Calculated properties

* amorphous SiOCN with 11% H (modelled as Si40O40N18C10H14), reaction Si-O + CH3OH → Si-OCH3 + H-O of one molecule with one Si-O bond, at one 1.63 Å bond picked for a low transition state, with the attacked Si bonded to 4 O, and the leaving O to 2 Si at an angle of 156° to the bond: r²SCAN on r²SCAN+rVV10 geometries (remark: barely checked against measurements; the glass is a bond-switching model; probably about 0.2 eV too low, to judge by coupled cluster on molecules) transition-state energy (relative to the free gas and the empty glass) 0.53 eV, activation barrier (from the molecule's lowest state beside the bond) 0.98 eV
* amorphous In-Ga-Zn oxide (In:Ga:Zn = 1:4:1), O atom (bonded to 1 In and 2 Ga; 3.01 Å from the defect) at an O vacancy holding one H (charge +1; as H on metal; the missing O was bonded to 2 Ga; nearest metals Ga at 1.8 Å, Ga at 2.4 Å, Zn at 2.7 Å, Ga at 2.9 Å and Zn at 3.0 Å): HSE06 on r²SCAN geometries (remark: such values missed their lab check; a learned potential made the glass) quadrupole coupling C_Q of ¹⁷O 5.61 MHz
* α-cristobalite SiO₂(101) surface with 4.9 single silanol groups per nm², Sb atom (in C2H5OSb; bonded to O, and to O of the surface) of the adsorbed product of the step O-Sb(OEt)2* + H → O-Sb(OEt)* + EtOH (earlier: Sb(OEt)3 binds at O-H and loses OEt as EtOH), coverage 0.61 per nm²: r²SCAN on r²SCAN+rVV10 geometries (remark: the product may have lower forms) Bader charge of Sb (ground state) 1.29 e, local spin moment of Sb (ground state) 0.39 μB
* vitreous LaAlO₃, one Kr atom, at one cell's lowest site, centred 2.18 Å from the nearest atom of the undisturbed glass, closest contact Kr to O 2.83 Å, at rest: r²SCAN+rVV10 (remark: a learned potential made the glass; bonds of the glass change; the energy may include a settling of the glass) harmonic wavenumber of the guest with the glass held still (highest mode) 160 cm-1, harmonic wavenumber of the guest with the glass held still (2nd highest mode) 110 cm-1, harmonic wavenumber of the guest with the glass held still (3rd highest mode) 100 cm-1
* Ni(tmeda)Cl₂* + AlCl₃* → Ni(tmeda)Cl* + AlCl₄* on NiAl(100) (Al-terminated), tmeda: tetramethylethylenediamine: harmonic transition-state theory on rev-vdW-DF2 (remark: this method missed its lab check on barriers) log10 of the forward rate constant in s⁻¹ (200 °C, per site at unit coverages) 10.0, log10 of the forward rate constant in s⁻¹ (300 °C, per site at unit coverages) 10.4, log10 of the forward rate constant in s⁻¹ (400 °C, per site at unit coverages) 10.7, log10 of the backward rate constant in s⁻¹ (300 °C, per site at unit coverages) 11.4
* In at an Ti site in a-Ti₃₅Al₁₅N₅₀, mean over sites: PBEsol on r²SCAN geometries (remark: not checked against measurements; a learned potential made the glass) substitution energy (against bulk In and bulk Ti) 3.74 eV
* luzonite Ga3AlAs4 [P-43m], B on Ga's site, an ordered alloy, with the pure elements as reservoirs: r²SCAN with HSE06 band edges (remark: not checked against measurements) formation energy with Fermi level in mid gap 1.75 eV, most stable charge with Fermi level in mid gap 0.00 e
* bare RuO2(110), ordered monolayer of the phosphonic acid C4H11O3P (R-PO(OH)2 → RPO3H* + H*, R = butyl, H* on a surface anion), 2.55 molecules per nm², 1 per cell: rev-vdW-DF2 (remark: not checked against measurements; r2SCAN+rVV10's magnetism here may be an artefact) work function of the uncoated surface 5.68 eV
* monoclinic ordered In₀.₁₂₅Al₀.₈₇₅N [Cm], Pt atom occupying an Al lattice site, an ordered alloy, on the 2a site with 4 N neighbours at a mean 1.91 Å: HSE06 (remark: spin-orbit coupling matters here, and is left out; less sure for a partly filled d or f shell; the host's gap may be too narrow) transition level above valence band (-1/-2) 3.22 eV, transition level below conduction band (-1/-2) 1.32 eV, transition level above valence band (-2/-3) 4.05 eV, transition level below conduction band (-2/-3) 0.49 eV
* amorphous MgAl2O4, one N2 molecule: PBE0-D3(BJ) on r²SCAN+rVV10 geometries (remark: not checked against measurements; a learned potential made the glass; in some cells a lower path may be missing, or what the saddle joins is unconfirmed, or the top is approximate, as no saddle converged, or the gas is partly an ion, which semilocal DFT favours) barrier to permeation (highest point of the easiest path through the glass, relative to the free gas, median over 5 cells) 3.92 eV
* the aqueous oxidation of the Si-H bond of Si(OH)-H on an edge of a ten-atom cage cut from silicon and capped with H, as on a (100) face (a cluster model of silicon) by H2O2 with HF, 3 further explicit waters, etchant at 1 mol/L, its parts already together, multistep oxidation: ωB97M-V/SMD//B3LYP-D4 (remark: this method missed its lab check) electronic energy of the reactant complex relative to the separated reactants -36.9 kJ/mol, electronic energy of the first transition state relative to the separated reactants (Si-O forms and 2 H transfers) 15.9 kJ/mol, electronic energy of the intermediate relative to the separated reactants (adduct) 15.2 kJ/mol, electronic energy of the second transition state relative to the separated reactants (H-O forms, Si-H breaks, O-O breaks and 2 H transfers) 58.7 kJ/mol, electronic energy of the product complex relative to the separated reactants -477.5 kJ/mol
* hydroxylated (-111)-oriented monoclinic HfO₂ surface with 2.3 × 10¹⁴ terminal and 2.3 × 10¹⁴ bridging OH per cm², band of the O-H stretch of OH bonded to Hf (one mode per cell) at the reacting site before the step O-H* + Si(nPr)Cl3 → O-Si(nPr)Cl2* + HCl, 1.3 nm² cell: PBEsol (remark: such values missed their lab check in r2SCAN+rVV10) harmonic wavenumber 3704 cm-1
* β-phase Si₃N₄ (0001) surface functionalized with NH₂ at 6.0 groups/nm² and NH at 6.0 groups/nm², etch step (*N)SiF3 + SF4(g) → *N(SF3) + SiF4(g) (SF4 breaking the last Si-N back bond; once the site has reacted with 2 HF; the site also has a dative bond), 1.50 nm² cell: RPBE//r²SCAN+rVV10 (remark: r2SCAN+rVV10 missed its lab check on barriers; a higher saddle may lie on the way; other bonds change too; the reference surface relaxed to a lower form; the saddle covers only a later part of the step) activation barrier (from the adsorbed state) 2.12 eV, transition-state energy (relative to the separated reactants) 2.13 eV
* the reaction SiH3N(CH3)2* → SiH2N(CH3)2* + H* on Si-terminated CoSi2(111) precovered with 3.6 CO per nm², 1.12 nm² cell: optB88-vdW//rev-vdW-DF2 (remark: the same calculation in rev-vdW-DF2 missed its lab check on clean surfaces' barriers; any barrier to entering the layer is left out) energy of the transition state relative to the gas-phase reactant -0.40 eV
* first intermediate in the aqueous cleavage of the Si-N bond of Si(NH2)2(OH)-N(SiH3)2 (a cluster model of silicon nitride) by F⁻ with NH4⁺, 3 further explicit waters, etchant at 1 mol/L, its parts already together, associative path; at this point: adduct: ωB97M-V/SMD//B3LYP-D4 Si-N Wiberg bond order (bond to the leaving group) 0.65, intrinsic atomic orbital charge on the central Si 1.80 e, intrinsic atomic orbital charge on the leaving N -1.34 e, Si-F Wiberg bond order (new bond) 0.49
* bare monoclinic ZrO2(-111), N atom (bonded to 2 N, and to Zr of the surface) of intact adsorbed benzotriazole, coverage 0.75 per nm²: r²SCAN ΔSCF on r²SCAN+rVV10 geometries (remark: its lab check passed, but had no case like this; less sure, as electrons probably drifted into a level that the hole pulls down) core-level N 1s binding energy (from the vacuum level of the adsorbate-free surface, calibrated to one measured line) 406.85 eV
* ZnO (P63mc) with V on 1.39% of the Zn sites (5.9×10²⁰ cm⁻³), periodic array of neutral dopants, at the undoped r2SCAN lattice, no spin-orbit coupling: LAK on r²SCAN geometries (remark: not checked against measurements) share of the conduction band edge on V 0.5 %, spin splitting of the conduction band edge (minority minus majority) 0.008 eV
* conversion of surface-bound HCOOH to surface-bound HCOO and one H adatom on Rh(211) with acac preadsorbed at an areal density of 1.7 nm⁻², 1.78 nm² cell, acac: acetylacetonate: RPBE//rev-vdW-DF2 (remark: any barrier to entering the layer is left out) energy of the transition state relative to the gas-phase reactant 0.11 eV
* cubic Si (elemental silicon) [Fd-3m], Pt on an interstitial site at the Shockley partial with a 90° angle between Burgers vector and dislocation line, Burgers vector 1/6⟨112⟩, line along ⟨110⟩, glide plane (111), core structure: glide set, with the single-period reconstruction, one defect per 15.4 Å of line: HSE06 on r²SCAN geometries (remark: the same calculation in r2SCAN missed its lab check; the clean core has a lower form, which was corrected for) binding energy to the dislocation (positive if they attract, charge 0) 1.17 eV
* SiCl₄(ads) → SiCl₃(ads) + Cl(ads) on TaSi₂(10-12) (Si termination, Ta precoverage 17.7 nm⁻²), 1.53 nm² cell: harmonic transition-state theory on rev-vdW-DF2 (remark: this method missed its lab check on clean surfaces' barriers; the layer has a lower arrangement that the search missed; the surface itself rearranges; the path may rise further; only an estimate, as no saddle converged; may be too fast, as any rise to the separated fragments isn't counted; further bonds break past the saddle) log10 of the reaction probability per collision from the gas (300 °C) 0.0
* amorphous multicomponent oxide with In, Ga and Zn cations in a mole ratio of 1:3:2, O atom (bonded to 2 Ga and 1 Zn; 3.81 Å from the defect) at interstitial H (charge -1; as a hydroxyl; nearest metals Zn at 2.6 Å, Zn at 2.7 Å, Ga at 2.7 Å, In at 2.8 Å and Ga at 2.9 Å): r²SCAN (remark: such values missed their lab check; a learned potential made the glass; metals trap two of the electrons, and in HSE06 such forms are almost never as stable as charge +1; the sign means little, as η is near 1) quadrupole coupling C_Q of ¹⁷O 5.28 MHz, field-gradient asymmetry η 0.97
* theta-aluminum(III) oxide, Si atom occupying an Al lattice site paired with a Hf atom occupying an Al lattice site, charge -2, Cs symmetry: HSE06 at r²SCAN's lattice mean distance from Si to 3 O neighbours (for the defect's Si) 1.726 Å
* Mg-doped GaSb (F-43m, 5.5×10²⁰ cm⁻³, 3.12% of Ga sites substituted), periodic array of neutral dopants, at the undoped r2SCAN+rVV10 lattice, no spin-orbit coupling: r²SCAN (remark: the same calculation in HSE06 missed its lab check) calculated change in the band gap (undoped host with as many holes in jellium) 0.001 eV, rise of the absorption edge (undoped host with as many holes in jellium) 0.487 eV, optical effective mass (undoped host with as many holes in jellium) 0.321 m_e, unscreened plasma energy (undoped host with as many holes in jellium) 1.54 eV
* the gas-phase reaction Ru(dmpd)2 + Si(NH2)4 → Ru(dmpd)(NH2) + Si(NH2)3(CH(C(CH2)(CH3))2), second reactant: a molecular model of an amino group; surface modeled: silicon nitride; dmpd: 2,4-dimethylpentadienyl: transition-state theory with Eckart tunneling on PW6B95-D3(BJ)//ωB97X-D3(BJ) (remark: not checked against measurements; another of the model's groups binds in the highest saddle, which may lie too low; a lower saddle may exist) log10 of the rate constant in cm³ molecule⁻¹ s⁻¹ (100 °C, high-pressure limit) -40.9, log10 of the rate constant in cm³ molecule⁻¹ s⁻¹ (200 °C, high-pressure limit) -35.5, log10 of the rate constant in cm³ molecule⁻¹ s⁻¹ (300 °C, high-pressure limit) -32.1, log10 of the rate constant in cm³ molecule⁻¹ s⁻¹ (400 °C, high-pressure limit) -29.8
* reaction AlH(Cp)* → Al(Cp)* + H* on Al/Ir-terminated IrAl(110): harmonic transition-state theory on optB88-vdW//rev-vdW-DF2 (remark: the same calculation in rev-vdW-DF2 missed its lab check on barriers; an adsorbate's ring lies on the surface, and has nearly left its metal; DFT didn't follow the whole path) log10 of the forward rate constant in s⁻¹ (200 °C) 6.3, log10 of the forward rate constant in s⁻¹ (300 °C) 7.5, log10 of the forward rate constant in s⁻¹ (400 °C) 8.3
* amorphous In-Ga-Zn oxide (In:Ga:Zn = 1:3:6), Zn atom (bonded to 4 O; 3.49 Å from the defect) at an O vacancy (charge +2; the missing O was bonded to 2 Ga and 1 Zn; nearest metals Ga at 2.0 Å, Zn at 2.5 Å, Zn at 3.1 Å, Ga at 3.2 Å and Zn at 3.4 Å): HSE06 on r²SCAN geometries (remark: such values missed their lab check; a learned potential made the glass; includes a lasting rearrangement of the glass) quadrupole coupling C_Q of ⁶⁷Zn 15.2 MHz
* AlN (aluminium nitride), missing Al atom paired with a Sc atom occupying an Al lattice site, charge -1, spin 1, about Cs symmetry, nucleus: Sc with 5 N at 1.96 to 2.73 Å, part of the defect, 4.32 Å from the atom with the most spin: DD-PBE0 on HSE06 geometries (remark: transition-metal guests' couplings missed their lab check) isotropic ⁴⁵Sc hyperfine coupling a -1.63 MHz, axial ⁴⁵Sc hyperfine coupling b (A∥ = a + 2b) 0.61 MHz
* solid Zr(C5H5)2(CH6B)Cl (CH6B has SMILES [BH3-]C), molecular crystal, space group P21/c, 8 formula units per primitive cell: r²SCAN-D4//rev-vdW-DF2 (remark: the same calculation in rev-vdW-DF2 missed its lab check on differences between like compounds) static sublimation energy (no vibrations) 101.7 kJ/mol, sublimation enthalpy at 298 K (estimated as the static energy minus 2RT) 96.8 kJ/mol, D4 dispersion part of the static sublimation energy 54.9 kJ/mol
* gaseous N,N'-dimethylacetamidine (HMe-amd), N atom (bonded to H and 2 C), isolated molecule: all-electron r²SCAN ΔSCF on r²SCAN+rVV10 geometries core-level N 1s binding-energy shift (relative to N bonded to 3 H in gaseous NH3) -0.37 eV
* solid Pb(C9H10NS2)2 (C9H10NS2 has SMILES CN(Cc1ccccc1)C(=S)[S-]), molecular crystal, space group P2/c, 2 formula units per primitive cell: PBE0-D4//rev-vdW-DF2 (remark: the same calculation in rev-vdW-DF2 missed its lab check on differences between like compounds; melting and decomposition are ignored; this method overstates metal-organics' vapor pressures, on average over tenfold) log10 of the vapor pressure in Pa (25 °C) -15.6, log10 of the vapor pressure in Pa (275 °C) 0.4, log10 of the vapor pressure in Pa (325 °C) 1.9, log10 of the vapor pressure in Pa (375 °C) 3.2, sublimation temperature at a vapor pressure of 1 Torr 605 K
* MoC [P-6m2], Rh migration by the vacancy mechanism, on Mo's site, paired with a vacancy of Mo, rich limits set by the pure elements or spontaneous vacancies, ignoring other compounds: optB86b-vdW on r²SCAN geometries (remark: the same calculation in r2SCAN missed its lab check; diffusion in real samples may be far faster) activation energy of diffusion with equilibrium vacancies (Mo-rich) 8.99 eV, activation energy of diffusion with equilibrium vacancies (C-rich) 8.54 eV
* [Ce(C₂O₄)(OH)(H₂O)₅]⁺(aq), square antiprismatic, singlet, ligand bound by 2 carboxyl O; ligand, in any protonation state: oxalate: ωB97M-V/SMD//B3LYP-D4 with no outer waters Wiberg bond order from Ce to the ligand's carboxyl O 0.62, Wiberg bond order from Ce to hydroxide 1.29, lowest Wiberg bond order from Ce to water 0.33, highest Wiberg bond order from Ce to water 0.35